Simulation summary

Compound & Space group & Case & Theory & Remark & Result \\
\hline
MgNiGe & Pnma & - & RPBE & not checked against measurements & ballistic-limit conductance per cross-sectional area, current crossing the (111) plane 0.569 ×10¹⁵ S/m²; average Sharvin conductance per unit area over all plane orientations 0.519 ×10¹⁵ S/m² \\
Ru (0001), bare & - & reaction Hthd → C11H19O2* + H* (by C-H scission; Hthd = 2,2,6,6-tetramethyl-3,5-heptanedione (enol)), in-plane cell area 1.57 nm² & r2SCAN+rVV10 & not checked against measurements & reaction energy before product desorption, relative to the separated reactants, with the surface annealed -2.59 eV \\
wurtzite AlN & P63mc & As on Al's site, neutral & PBEsol (partly with r2SCAN force constants) + T-matrix & not checked against measurements & phonon-scattering resonance frequency f$_{res}$ 3.2 THz \\
amorphous Ta2O5 with 4.7 OH per nm² & - & reaction Mo(cht)(CO)3 → Mo(cht)(CO)2* + CO (Mo(cht)(CO)3 = tricarbonyl(cycloheptatriene)molybdenum), 1.27 nm² cell, gas at 10 Pa & transition-state theory on optB88-vdW//r2SCAN+rVV10 & r2SCAN+rVV10 missed its lab check on sticking probabilities; one patch of a glass that a learned potential made; other bonds change too; the slab has a lower form & Arrhenius parameter E$_a$ for the rate constant from the adsorbed state at 250 °C 1.59 eV; log10 of the forward rate constant from the adsorbed state (s⁻¹) at 250 °C -3.2; log10 of the backward rate constant (s⁻¹) at 250 °C 5.8; decadic logarithm of the reaction probability per incident molecule at 250 °C -8.2 \\